DFT results

amorphous InGaZnO4 of low density (4.75 g/cm³), Zn atom (bonded to 4 O; 2.38 Å from the defect) at interstitial H (charge +1; as a hydroxyl; nearest metals Zn at 2.4 Å, Zn at 2.4 Å, Ga at 2.7 Å, In at 2.9 Å and Zn at 3.4 Å) by DFT-r2SCAN (remark: not checked against measurements; a learned potential made the glass; without the cell's charged background, about 0.2 eV higher per unit of positive charge; with the core hole its sign may differ) -> Zn 1s binding energy shift without final-state effects, relative to the Zn average in the defect-free film 0.50 eV, Zn 1s binding energy shift in the initial-state approximation, relative to the same atom without the defect 0.49 eV